Simulation summary

evGW0@PBEsol gives a (010) slab of ScNbCo2Sb2 (No. 31) (thickness t = 8.4 Å) (remark: doubtful: the gap is so narrow that the bands may be crossed or inverted) a calculated Eg^dir of 0.037 eV.
HSE06 predicts that a neutral Ga-site vacancy (site 3 of 3) in Sr2Pd3AuGa4 (No. 115) (30 atoms per supercell) has a N(E) within ~0.4 eV of EF of 0.378 states/eV per atom.
r²SCAN+rVV10 gives Sn at the Ga position (site 1 of 2) in ordered In0.375Ga0.25Al0.375As (No. 8) (1 out of 6) (remark: doubtful: it includes the strain energy of another functional's geometry) an energy of substitution of 1.22 eV.
SevenNet-0 (machine-learned potential) predicts that ZrPt8 (No. 139) has a V/N of 16.2 Å3/atom.
PET-OMat-S (machine-learned potential) gives a (100) slab of Co2PtNi3Al6 (No. 10) (thickness t = 18.3 Å) an E_surf of 1.67 J/m2.
HSE06 gives a neutral O vacancy (site 3 of 3) in GeSi4O10 (F222) (30-atom cell) a calculated largest energy gap near the Fermi level of 6.287 eV and a calculated HOMO-LUMO gap of 6.287 eV.
HSE06 predicts that ordered La4SbSe2.5S0.5 (No. 69) (near configuration) has a N(E) within ~0.4 eV of EF of 0.455 states/eV per atom.
LDA gives V3CrMoAl (I4/mmm) (remark: doubtful: it includes the strain energy of another functional's geometry) a ΔEf of -0.10 eV per atom.
vdW-DF2 predicts that Ta5Ti (No. 187) has a N(E) within ~0.4 eV of EF of 1.147 states/eV per atom.
HSE06 gives neutral Cd on the K site (site 2 of 3) in ordered Rb0.5K1.5CdSn (No. 6) (32 atoms per supercell) a calculated HOMO-LUMO gap of 0.000 eV.
r2SCAN gives Pt10SeS7 (P1) a N(E) within ~0.4 eV of EF of 0.289 states/eV per atom and a mixing energy relative to Pt5Se4 and Pt5S4 in the P21/c structure of 3.716 meV atom⁻¹.
r2SCAN gives a (11-20) slab of ordered Ga0.4Al0.6P (No. 160) (thickness t = 5.8 Å) an E_surf of 1.05 J/m2.
HSE12s+SOC predicts that a (010)-oriented film of TiMo3 (slab thickness ca. 9 Å, Miller indices {110} in the underlying cubic lattice, Al substitution at the outermost Ti positions) has a N(E) within ~0.2 eV of EF of 0.483 states/eV per atom.
PBEsol gives a (100) slab of ordered Hf0.5Ti0.5N (No. 12) (thickness t = 13.9 Å) an E_surf of 2.91 J/m2.
AM05 predicts that Mg2GeO4 (Fd-3m) has an electron effective mass m* of 0.33 m_0.
PBEsol gives Cl substituting for O in H2Cu3O2F4 (P21/c) (1 in 8) (remark: not the ground state) a net μ_spin per cell of 11 μB and a maximum spin magnetic moment on a single atom of 0.683 μB.
HISS predicts that Ce3YRh4P4 (No. 5) has a calculated band gap of 0.00 eV.
HSE06 gives V4CrIr5 (No. 123) (remark: doubtful: it includes the strain energy of another functional's geometry) a ΔEf of -0.38 eV per atom.
r²SCAN+SOC predicts that a (100) slab of SrMg2In6 (No. 71) (thickness t = 4.4 Å) has a vacuum work function of 3.47 eV.
r2SCAN gives the (110) surface of RuZn4 (I4/m) (4.4 Å film) an E_surf of 1.21 J/m2.
PBEsol predicts that YGe2TaO8 (No. 119) has a density of 6.348 g/cm³, an average distance from each atom to its closest neighbor of 1.821 Å, a unit-cell edge length a of 6.762 Å, a cell length c of 6.213 Å and an average bond length from Ge to its 4 closest atoms of 1.756 Å.
HSE06 predicts that PtAgBi6 (R-3) (remark: doubtful: it includes the strain energy of another functional's geometry) has a ΔEf of -0.01 eV per atom.
PBEsol predicts that a neutral Y-site vacancy in YMnGe (No. 62) (24-atom host supercell, chemical potentials taken from the elemental phases) has an E_form of 3.48 eV.
r²SCAN+D3(BJ) gives a (010) slab of Ga2AlPAs2 (No. 44) (thickness t = 7.9 Å) (remark: doubtful: it includes the strain energy of another functional's geometry) an E_surf of 0.96 J/m2.